Computed values

Compound, Space group, Case, Theory, Remark, Result
Cd2F5K, Immm, "neutral cadmium vacancy, simulation box of 32 atoms", GGA-PBEsol, -, total spin magnetic moment of the cell 2 μ_B; largest atomic spin magnetic moment 0.161 μ_B
Ag3NbS4, P-43m, "cadmium dopant on a silver site, 1 of 12 replaced", GGA-PBEsol, "doubtful: the moment doesn't fit the electron count, so bands are partly filled on this k-mesh", total spin magnetic moment of the cell 0.502 μ_B; largest atomic spin magnetic moment 0.127 μ_B
Co2Pd3, R-3m, "neutral palladium vacancy (next to 3 Co and 9 Pd), simulation box of 35 atoms", r2SCAN+rVV10, -, total spin magnetic moment of the cell 33.85 μ_B; largest atomic spin magnetic moment 2.183 μ_B
zincblende magnesium selenide, -, "germanium dopant on a selenium site, 1 of 27 replaced", PBEsol+SOC, -, total spin magnetic moment of the cell 1.991 μ_B; largest atomic spin magnetic moment 0.564 μ_B; largest orbital moment magnitude on any atom 0.053 μ_B
CdCu2S4Si, Pmn21, "iron dopant on a silicon site, 1 of 4 replaced", optB88-vdW, -, total spin magnetic moment of the cell 4 μ_B; largest atomic spin magnetic moment 3.182 μ_B
VInSbF6, P3, "neutral F vacancy (2-fold site), 27-atom cell", r2SCAN+rVV10, -, total spin magnetic moment of the cell 8 μ_B; largest atomic spin magnetic moment 2.315 μ_B
wurtzite cadmium telluride, P63mc, "cobalt dopant on a cadmium site, 1 of 18 replaced", HSE06, -, total spin magnetic moment of the cell 3 μ_B; largest atomic spin magnetic moment 2.505 μ_B
CaMoO6Sc2, R3, "chlorine dopant on an oxygen site (4-fold site), 1 of 24 replaced", GGA-PBEsol, -, total spin magnetic moment of the cell 9 μ_B; largest atomic spin magnetic moment 1.482 μ_B